Simulation summary

1. ZrTiPd6 (space group P4/mmm): r2SCAN meta-GGA electric field gradient (EFG) Vzz at zirconium nuclei 0.10 ×10²¹ V/m², asymmetry parameter η of the Zr EFG tensor 0.00, modulus of the zirconium nuclear quadrupole coupling e²Qq/h 0.446 MHz, position of the highest-frequency peak in the zirconium NQR spectrum 0.134 MHz, electric field gradient (EFG) Vzz at titanium nuclei 0.93 ×10²¹ V/m², asymmetry parameter η of the Ti EFG tensor 0.00